the reaction Cu(hfac)2(g) + 11 H2O2(g) → Cu(s) + 10 CO2(g) + 6 H2O(g) + 12 HF(g) (hfac: hexafluoroacetylacetonate) was studied in r²SCAN+rVV10//rev-vdW-DF2 (remark: this method missed its lab check, putting depositions too far uphill), where its electronic energy change of the reaction, ΔE equals -38.60 eV, its free energy of reaction, ΔG_r, at 200 °C and a partial pressure of 1 bar for each gas equals -50.08 eV, its free energy of reaction, ΔG_r, at 300 °C and a partial pressure of 1 bar for each gas equals -52.31 eV and its free energy of reaction, ΔG_r, at 400 °C and a partial pressure of 1 bar for each gas equals -54.53 eV.

Within rev-vdW-DF2, the reaction MoCp(CO)2(NO)(g) + 11/16 CH3CH2OH(g) → Mo(s) + 7/8 CpH(g) + 1/8 CH2CHCCH(g) + 11/16 CH3CHO(g) + 3/2 CO2(g) + 5/8 HCN(g) + 3/16 N2(g) (remark: this method missed its lab check, putting depositions too far uphill) is found to have an electronic energy change of the reaction, ΔE of 0.24 eV, a free energy of reaction, ΔG_r, at 200 °C and a partial pressure of 1 bar for each gas of -1.46 eV, a free energy of reaction, ΔG_r, at 300 °C and a partial pressure of 1 bar for each gas of -1.78 eV and a free energy of reaction, ΔG_r, at 400 °C and a partial pressure of 1 bar for each gas of -2.10 eV.

the reaction Cu(hfac)2(g) + 3 Al(C2H5)3(g) → CuAl(s) + 2 Al(C2H5)2(hfac)(g) + 5 C2H4(g) + 5/2 H2(g) (hfac: hexafluoroacetylacetonate) was studied in r²SCAN+rVV10//rev-vdW-DF2 (remark: this method missed its lab check, putting depositions too far uphill), where its electronic energy change of the reaction, ΔE equals -0.50 eV, its free energy of reaction, ΔG_r, at 200 °C and a partial pressure of 1 bar for each gas equals -4.32 eV, its free energy of reaction, ΔG_r, at 300 °C and a partial pressure of 1 bar for each gas equals -4.99 eV and its free energy of reaction, ΔG_r, at 400 °C and a partial pressure of 1 bar for each gas equals -5.64 eV.

the overall reaction PtF6(g) + 3 N2H4(g) → Pt(s) + 3 NHNH(g) + 6 HF(g) was studied in r²SCAN+rVV10//rev-vdW-DF2 (remark: this method missed its lab check, putting depositions too far uphill), where its electronic energy change of the reaction, ΔE equals -4.19 eV, its free energy of reaction, ΔG_r, at 200 °C and a partial pressure of 1 bar for each gas equals -8.01 eV, its free energy of reaction, ΔG_r, at 300 °C and a partial pressure of 1 bar for each gas equals -8.71 eV and its free energy of reaction, ΔG_r, at 400 °C and a partial pressure of 1 bar for each gas equals -9.41 eV.